Simulation summary

Task: estimate the HISS + transition-state theory with a kT/h prefactor result for a Si dangling bond (backed by three O) near the interface of SiO2 on Si(001) (model 4) (3.3 Å into the amorphous SiO2 from interface 1, total charge 0, reaction: Si• + H2 → Si-H + H) (remark: one path at one site in one model; the products have a lower arrangement; the same calculation in HSE06 missed its lab check).
Answer: log10 of the zero-point-corrected reverse rate per second (at 125 °C) 9.4 and log10 of the zero-point-corrected reverse rate per second (at 400 °C) 11.1

Task: estimate the LC-ωPBE + transition-state theory with a kT/h prefactor result for an N dangling bond (backed by two Si) near the interface of nitrided SiO2 on Si0.75Ge0.25(110) strained to Si (0.3 Å into the amorphous SiO2 from interface 2, total charge 0, reaction: N• + H2 → N-H + H) (remark: one path at one site in one model; the released atom ends up bonded, not free; not checked against measurements).
Answer: log10 of the zero-point-corrected reverse rate per second (at 125 °C) -5.6 and log10 of the zero-point-corrected reverse rate per second (at 400 °C) 2.2

Task: estimate the r²SCAN+rVV10 + transition-state theory with a kT/h prefactor result for a Si dangling bond (backed by two Ge and one O) near the interface of HfO2/SiO2 on Si0.75Ge0.25(001) strained to Si (0.4 Å into the Si0.75Ge0.25 from interface 4, the lower (001) face of Si0.75Ge0.25 against SiO2, total charge 0, reaction: Si-H + H′2 → Si-H′ + HH′) (remark: one path at one site in one model; the same calculation in HSE06 missed its lab check).
Answer: log10 of the zero-point-corrected reverse rate per second (at 125 °C) -16.3 and log10 of the zero-point-corrected reverse rate per second (at 400 °C) -4.2

Task: estimate the r²SCAN + transition-state theory with a kT/h prefactor result for a regular Si-O bond near the interface of SiO2 on Si0.5Ge0.5(001) strained to Si (0.6 Å into the Si0.5Ge0.5 from interface 1, total charge 0, reaction: Si-O + H2 → Si-H + H-O) (remark: one path at one site in one model; not checked against measurements).
Answer: log10 of the zero-point-corrected reverse rate per second (at 125 °C) 6.3 and log10 of the zero-point-corrected reverse rate per second (at 400 °C) 9.2